| Formula | Space group | Method | Result |
|---|---|---|---|
| NpTlLiBr5 | C2/c | r²SCAN+U | 4p-projected electron count per Br site in the occupied bands 5.4; centre of gravity of the occupied Br 4p states with respect to the top of the valence band -2.40 eV |
| Cr2SiO6 | Pnnm | r²SCAN+U | 3d-projected electron count per Cr site in the occupied bands 3.9; Cr 3d-band center vs. EF (occupied states) -3.32 eV; 3p-projected electron count per Si site in the occupied bands 0.8; Si 3p-band center vs. EF (occupied states) -6.00 eV; 2p-projected electron count per O site in the occupied bands 4.9; O 2p-band center vs. EF (occupied states) -3.96 eV |
| RuWSc2C3 | Cm | DFT (r2SCAN) | 2p-projected electron count per C site in the occupied bands 3.3; C 2p-band center vs. EF (occupied states) -4.06 eV |
| RhCoCsF6 | Imma | r²SCAN+U | 2p-projected electron count per F site in the occupied bands 5.7; centre of gravity of the occupied F 2p states with respect to the top of the valence band -4.49 eV |
| CuPtPdHf | I-4m2 | DFT (r2SCAN) | 3d-projected electron count per Cu site in the occupied bands 9.7; Cu 3d-band center vs. EF (occupied states) -2.99 eV |
| In5Co2Sr | Immm | DFT (r2SCAN) | 3d-projected electron count per Co site in the occupied bands 7.8; Co 3d-band center vs. EF (occupied states) -2.07 eV; 5s-projected electron count per In site in the occupied bands 1.2; In 5s-band center vs. EF (occupied states) -5.56 eV; 5p-projected electron count per In site in the occupied bands 2.3; In 5p-band center vs. EF (occupied states) -3.09 eV |
| Sn2PdBa | Cmcm | DFT (r2SCAN) | 5p-projected electron count per Ba site in the occupied bands 6.0; Ba 5p-band center vs. EF (occupied states) -13.53 eV; 4d-projected electron count per Pd site in the occupied bands 9.4; Pd 4d-band center vs. EF (occupied states) -3.13 eV; 5s-projected electron count per Sn site in the occupied bands 1.5; Sn 5s-band center vs. EF (occupied states) -7.21 eV |
| TaLaRa2O6 | C2/m | DFT (r2SCAN) | 5d-projected electron count per La site in the occupied bands 1.3; centre of gravity of the occupied La 5d states with respect to the top of the valence band -2.22 eV; 4f-projected electron count per La site in the occupied bands 0.3; centre of gravity of the occupied La 4f states with respect to the top of the valence band -1.16 eV; 5d-projected electron count per Ta site in the occupied bands 2.4; centre of gravity of the occupied Ta 5d states with respect to the top of the valence band -2.93 eV |
| Au6Sr2Si3 | P-62m | DFT (r2SCAN) | 5d-projected electron count per Au site in the occupied bands 9.7; Au 5d-band center vs. EF (occupied states) -5.01 eV; 3p-projected electron count per Si site in the occupied bands 3.3; Si 3p-band center vs. EF (occupied states) -3.52 eV |
| ZrGaTlCl6 | P-31c | r²SCAN+rVV10 | 4d-projected electron count per Zr site in the occupied bands 2.4; 3p-projected electron count per Cl site in the occupied bands 5.4; centre of gravity of the occupied Cl 3p states with respect to the top of the valence band -2.60 eV |
| Mn4ZnGeN2 | P-6m2 | DFT (r2SCAN) | 4p-projected electron count per Ge site in the occupied bands 2.9; Ge 4p-band center vs. EF (occupied states) -4.22 eV; 2p-projected electron count per N site in the occupied bands 4.4; N 2p-band center vs. EF (occupied states) -5.49 eV |
| TaGa5La3O14 | P321 | DFT (r2SCAN) | 4p-projected electron count per Ga site in the occupied bands 0.8; Ga 4p-band center vs. EF (occupied states) -7.80 eV; 5d-projected electron count per Ta site in the occupied bands 2.4; Ta 5d-band center vs. EF (occupied states) -7.23 eV; 2p-projected electron count per O site in the occupied bands 4.9; O 2p-band center vs. EF (occupied states) -6.71 eV |
| Pd4Ca2Ge3Sb | P-4m2 | DFT (r2SCAN) | 5s-projected electron count per Sb site in the occupied bands 1.6; Sb 5s-band center vs. EF (occupied states) -9.83 eV; 5p-projected electron count per Sb site in the occupied bands 3.5; Sb 5p-band center vs. EF (occupied states) -3.70 eV |
| half-Heusler MgLiAs | - | DFT (r2SCAN) | 4s-projected electron count per As site in the occupied bands 1.7; centre of gravity of the occupied As 4s states with respect to the top of the valence band -9.93 eV; 4p-projected electron count per As site in the occupied bands 5.0; centre of gravity of the occupied As 4p states with respect to the top of the valence band -1.78 eV |
| Al2Ga4Y3 | C2/m | DFT (r2SCAN) | 4d-projected electron count per Y site in the occupied bands 2.0; Y 4d-band center vs. EF (occupied states) -1.91 eV; 4s-projected electron count per Ga site in the occupied bands 1.0; Ga 4s-band center vs. EF (occupied states) -7.19 eV; 4p-projected electron count per Ga site in the occupied bands 2.4; Ga 4p-band center vs. EF (occupied states) -2.67 eV |
| Cd4RbAs2P | R-3m | r²SCAN+rVV10 | 4p-projected electron count per Rb site in the occupied bands 6.0; Rb 4p-band center vs. EF (occupied states) -11.79 eV; 4d-projected electron count per Cd site in the occupied bands 10; Cd 4d-band center vs. EF (occupied states) -9.01 eV; 4s-projected electron count per As site in the occupied bands 1.8; As 4s-band center vs. EF (occupied states) -10.55 eV |
| SnGa3Pt4Y2 | P-4m2 | DFT (r2SCAN) | 4d-projected electron count per Y site in the occupied bands 1.9; Y 4d-band center vs. EF (occupied states) -2.76 eV; 5d-projected electron count per Pt site in the occupied bands 9.0; Pt 5d-band center vs. EF (occupied states) -3.81 eV; 4s-projected electron count per Ga site in the occupied bands 1.2; Ga 4s-band center vs. EF (occupied states) -7.17 eV |
| ScCuRaSe3 | Cmcm | r²SCAN+rVV10 | 3d-projected electron count per Cu site in the occupied bands 9.8; centre of gravity of the occupied Cu 3d states with respect to the top of the valence band -2.11 eV; 3d-projected electron count per Sc site in the occupied bands 1.7; 4p-projected electron count per Se site in the occupied bands 5.0; centre of gravity of the occupied Se 4p states with respect to the top of the valence band -3.01 eV |
| Ag3CsSeS | P3m1 | r²SCAN+rVV10 | 3p-projected electron count per S site in the occupied bands 4.9; centre of gravity of the occupied S 3p states with respect to the top of the valence band -2.38 eV |
| LaSe2F | Cm | DFT (r2SCAN) | 5d-projected electron count per La site in the occupied bands 1.3; centre of gravity of the occupied La 5d states with respect to the top of the valence band -3.75 eV; 4f-projected electron count per La site in the occupied bands 0.2; centre of gravity of the occupied La 4f states with respect to the top of the valence band -3.07 eV; 4p-projected electron count per Se site in the occupied bands 4.3; centre of gravity of the occupied Se 4p states with respect to the top of the valence band -2.67 eV |
| NiFe(PO4)2 | R3 | r²SCAN+U | 3d-projected electron count per Ni site in the occupied bands 8.1; centre of gravity of the occupied Ni 3d states with respect to the top of the valence band -2.57 eV; 3d-projected electron count per Fe site in the occupied bands 5.6; centre of gravity of the occupied Fe 3d states with respect to the top of the valence band -5.68 eV; 3p-projected electron count per P site in the occupied bands 1.0; centre of gravity of the occupied P 3p states with respect to the top of the valence band -5.10 eV |
| Rb6AsP | P-6m2 | r²SCAN+rVV10 | 4p-projected electron count per Rb site in the occupied bands 6.0; centre of gravity of the occupied Rb 4p states with respect to the top of the valence band -12.38 eV; 4s-projected electron count per As site in the occupied bands 1.8; centre of gravity of the occupied As 4s states with respect to the top of the valence band -8.49 eV; 4p-projected electron count per As site in the occupied bands 4.8; centre of gravity of the occupied As 4p states with respect to the top of the valence band -0.43 eV |
| MnCu4Cl6F | F-43m | r²SCAN+U | 3d-projected electron count per Cu site in the occupied bands 9.7; Cu 3d-band center vs. EF (occupied states) -1.05 eV; 3d-projected electron count per Mn site in the occupied bands 5.2; Mn 3d-band center vs. EF (occupied states) -4.08 eV; 3p-projected electron count per Cl site in the occupied bands 5.6; Cl 3p-band center vs. EF (occupied states) -4.17 eV |
| La8P3Se4F | R-3m | r²SCAN+rVV10 | 4p-projected electron count per Se site in the occupied bands 4.5; Se 4p-band center vs. EF (occupied states) -4.28 eV; 2p-projected electron count per F site in the occupied bands 5.6; F 2p-band center vs. EF (occupied states) -7.38 eV |
| Cu14NiMn | Amm2 | DFT (r2SCAN) | 3d-projected electron count per Mn site in the occupied bands 5.6; Mn 3d-band center vs. EF (occupied states) -3.31 eV; 3d-projected electron count per Ni site in the occupied bands 9.0; Ni 3d-band center vs. EF (occupied states) -1.66 eV; 3d-projected electron count per Cu site in the occupied bands 9.8; Cu 3d-band center vs. EF (occupied states) -3.06 eV |
| Cd4MgTe5 | I-4m2 | r²SCAN+rVV10 | 4d-projected electron count per Cd site in the occupied bands 10; centre of gravity of the occupied Cd 4d states with respect to the top of the valence band -8.21 eV; 5s-projected electron count per Te site in the occupied bands 1.9; centre of gravity of the occupied Te 5s states with respect to the top of the valence band -10.65 eV; 5p-projected electron count per Te site in the occupied bands 5.1; centre of gravity of the occupied Te 5p states with respect to the top of the valence band -1.88 eV |
| Cr2ZrO8 | Pmn21 | DFT (r2SCAN) | 3d-projected electron count per Cr site in the occupied bands 3.8; centre of gravity of the occupied Cr 3d states with respect to the top of the valence band -3.59 eV; 4d-projected electron count per Zr site in the occupied bands 1.6; centre of gravity of the occupied Zr 4d states with respect to the top of the valence band -3.09 eV; 2p-projected electron count per O site in the occupied bands 4.6; centre of gravity of the occupied O 2p states with respect to the top of the valence band -2.04 eV |
| InScY2 | Imm2 | DFT (r2SCAN) | 4d-projected electron count per Y site in the occupied bands 2.1; Y 4d-band center vs. EF (occupied states) -1.21 eV; 3d-projected electron count per Sc site in the occupied bands 1.7; Sc 3d-band center vs. EF (occupied states) -0.94 eV; 5s-projected electron count per In site in the occupied bands 1.2; In 5s-band center vs. EF (occupied states) -5.81 eV |
| Ba2MgZnBi4 | I-4m2 | r²SCAN+rVV10 | 5p-projected electron count per Ba site in the occupied bands 6.0; Ba 5p-band center vs. EF (occupied states) -13.78 eV; 3d-projected electron count per Zn site in the occupied bands 10; Zn 3d-band center vs. EF (occupied states) -7.57 eV; 6s-projected electron count per Bi site in the occupied bands 1.8; Bi 6s-band center vs. EF (occupied states) -10.62 eV |
| C9H16DyNaO9 | P-1 | r²SCAN+rVV10 | 5d-projected electron count per Dy site in the occupied bands 1.2; centre of gravity of the occupied Dy 5d states with respect to the top of the valence band -3.62 eV; 1s-projected electron count per H site in the occupied bands 0.6; centre of gravity of the occupied H 1s states with respect to the top of the valence band -4.41 eV; 2p-projected electron count per C site in the occupied bands 2.5; centre of gravity of the occupied C 2p states with respect to the top of the valence band -4.50 eV |
| Sc8Ni2BaO15 | Cmc2_1 | r²SCAN+U | 2p-projected electron count per O site in the occupied bands 5.0; centre of gravity of the occupied O 2p states with respect to the top of the valence band -2.12 eV |
| LaRu2 | P63/mmc | DFT (r2SCAN) | 5d-projected electron count per La site in the occupied bands 2.3; La 5d-band center vs. EF (occupied states) -2.41 eV; 4f-projected electron count per La site in the occupied bands 0.2; La 4f-band center vs. EF (occupied states) -1.54 eV; 4d-projected electron count per Ru site in the occupied bands 7.2; Ru 4d-band center vs. EF (occupied states) -2.22 eV |